{"compound": "GaN(0001) carrying 3 Cl per 4 outermost Ga", "system": "one impact of a neutral 25 eV Ar atom, incident along the normal, aimed at a point 0.1 Å from the highest Ga atom, on a line that passes 1.78 Å from Cl 1.8 Å above the top and 1.85 Å from Cl 1.8 Å above the top, slab at 0 K", "method": "r²SCAN molecular dynamics", "remark": "the total energy wasn't well conserved; one trajectory, not a mean", "kinetic energy of the remaining atoms at the end of the simulation (543 fs) [eV]": 5.86, "ΔE_pot(t_end = 543 fs) [eV]": 9.49, "energy extracted by the damping forces emulating the rest of the solid over the whole 543 fs run [eV]": 7.37}